Computed values

We ran DFT-r2SCAN on a random alloy of Mg0.938Cr0.062S [Fm-3m] and found that its average volume per atom is 17.6 Å3/atom.

We ran DFT-r2SCAN on a random alloy of Ca2.5Sr2.5Si3 [I4/mcm] and found that its average volume per atom is 29.6 Å3/atom.

When Mg6SeS5 [C2/m] is calculated with DFT-r2SCAN, the average volume per atom is 18.1 Å3/atom.

When a random alloy of Ta0.767Mo0.233B [Cmcm] is calculated with DFT-r2SCAN, the average volume per atom is 11.0 Å3/atom.